At the DFT-PBEsol level, a Hf₅In₃(110) slab in No. 123 (10.9 Å thick layer) shows a theoretical energy gap of 0.0 eV.
At the DFT-r2SCAN level, Pd₂CoNi₃Sn₈ in No. 1 shows a near-Fermi-level density of states (DOS, window half-width ≈ 0.4 eV) of 0.448 states/eV per atom and a ΔE_mix vs. C2/m PdNi₂Sn₄ and C2/m PdCo₂Sn₄ of 0.197 meV/atom.